First-principles data

r2SCAN predicts that an O atom (bonded to 3 In; 2.79 Å from the defect) at an O vacancy holding one H (charge +1; as H on metal; the missing O was bonded to 1 In, 1 Ga and 1 Zn; nearest metals Zn at 1.9 Å, In at 2.1 Å, Ga at 2.7 Å, Zn at 3.4 Å and Zn at 3.4 Å) in low-density amorphous InGaZnO4 (5.53 g/cm³) (remark: not checked against measurements; a learned potential made the glass; includes a lasting rearrangement of the glass; without the cell's charged background, about 0.2 eV higher per unit of positive charge; with the core hole its sign may differ) has an initial-state O 1s binding-energy shift (relative to its element's mean in the defect-free film) of 0.01 eV and an initial-state O 1s binding-energy shift (relative to the same atom without the defect) of 0.09 eV.